| Formula | Symmetry | System | Method | Remark | Substitution energy E_sub [eV] |
|---|---|---|---|---|---|
| Fe2PtNi | #139 | point defect Ru_Fe, sublattice concentration 1/16 | HSE06 | doubtful: it includes the strain energy of another functional's geometry | 0.28 |
| In5Ga3Se4S4 | P1 | Sb substituting for Se (site 2 of 4), 1 in 8 | HSE06+D3(BJ) | doubtful: it includes the strain energy of another functional's geometry | 2.37 |
| In2Si2O7 | Fd-3m | Bi substituting for In, 1 in 8 | BEEF-vdW | doubtful: it includes the strain energy of another functional's geometry | 1.51 |
| ZrTiSn2S8 | #10 | point defect Sb_S (next to 2 Sn and 1 Zr), sublattice concentration 1/16 | HSE06+D3(BJ) | - | 2.36 |
| MnIr3Al2 | P-3m1 | Ga substituting for Al, 1 in 12 | PBEsol | - | 0.97 |
| Ga2PSb | #156 | point defect S_Sb (site 2 of 2), sublattice concentration 1/8 | r2SCAN | doubtful | -0.37 |
| α-CdP2 | - | point defect Al_Cd, sublattice concentration 1/8 | LDA | doubtful: it includes the strain energy of another functional's geometry | 0.15 |
| YAu2Al4Si | P4/nmm | Pt substituting for Au (5-fold site), 1 in 8 | r²SCAN+D3(BJ)-ATM+SOC | - | -1.36 |
| PtS | P42/m | Ge substituting for S, 1 in 16 | PBEsol | - | 1.65 |
| ilmenite-type ZnSnO3 | #148 | point defect Sc_Zn, sublattice concentration 1/8 | HSE06 | doubtful: it includes the strain energy of another functional's geometry | -4.04 |
| KTaN2 | #122 | point defect O_N, sublattice concentration 1/16 | r²SCAN+rVV10 | - | -1.13 |
| Mo4S5Se2Te | - | point defect Cl_Se (site 2 of 2) in a sheet, sublattice concentration 1/8 | r²SCAN+rVV10 | doubtful: it includes the strain energy of another functional's geometry | 0.68 |
| HfFePd6 | #194 | point defect Pt_Pd (site 2 of 2), sublattice concentration 1/24 | r²SCAN+rVV10 | doubtful: it includes the strain energy of another functional's geometry | -0.31 |
| rutile-type RuO2 | - | point defect Rh_Ru, sublattice concentration 1/8 | optB88-vdW | doubtful: it includes the strain energy of another functional's geometry | 0.49 |
| Ga2AlN3 | #6 | point defect Hg_Al (site 2 of 2), sublattice concentration 1/8 | r²SCAN+rVV10 | - | 7.33 |
| NbNi5 | #216 | point defect W_Nb, sublattice concentration 1/4 | r²SCAN+rVV10 | - | 1.24 |
| MoPt2Cu | P4/mmm | Re substituting for Mo, 1 in 8 | r2SCAN | - | 0.39 |
| CaZn2Ga3 | #191 | point defect Al_Zn, sublattice concentration 1/12 | HSE06 | - | 0.24 |
| Sc2Se3 | #12 | point defect I_Se (site 1 of 2), sublattice concentration 1/18 | PET-OMAD-S (machine-learned potential) | - | 0.56 |
| β-SnB₄O₇ | - | Zn substituting for B (site 1 of 2), 1/16 substitution | r2SCAN | - | 4.56 |
| Ti3Sn | Pm-3m | Sb substituting for Sn, 1 in 8 | HSE06 | - | -0.46 |
| TlCuS | #129 | point defect Pd_Cu, sublattice concentration 1/8 | r²SCAN+rVV10 | - | 0.20 |
| WPt4 | #12 | point defect Ni_Pt, sublattice concentration 1/24 | r2SCAN | - | 0.15 |
| CdGe2O5 | #2 | point defect Cu_Cd, sublattice concentration 1/4 | HSE06 | doubtful: it includes the strain energy of another functional's geometry | 1.45 |
| TiTaAl4 | #119 | point defect Cd_Al (next to 8 Al and 4 Ti), sublattice concentration 1/16 | HSE06 | doubtful: it includes the strain energy of another functional's geometry | 0.90 |
| BiInO3 | R3c | Tl substituting for In, 1 in 8 | PET-MAD-S 1.6 (machine-learned potential) | - | 2.64 |
| InN | - | point defect W_In, sublattice concentration 1/18 | WC | doubtful: it includes the strain energy of another functional's geometry | 0.32 |
| InAl4BAs6 | #156 | point defect Ge_As (site 4 of 6), sublattice concentration 1/24 | LDA | doubtful: it includes the strain energy of another functional's geometry | 1.29 |
| In8P3As2Sb3 | #8 | point defect C_P (site 1 of 3), sublattice concentration 1/9 | r2SCAN | doubtful | 3.24 |
| VWRhPt | Pmmm | Ni substituting for Pt, 1 in 8 | r2SCAN | - | 0.96 |
| Co2Al5 | #194 | point defect Ir_Co (12-fold site), sublattice concentration 1/8 | mBEEF | doubtful: it includes the strain energy of another functional's geometry | -1.24 |
| Ru6ZnSi5 | C2/m | As substituting for Si (site 1 of 3), 1 in 10 | r²SCAN+rVV10 | - | 1.50 |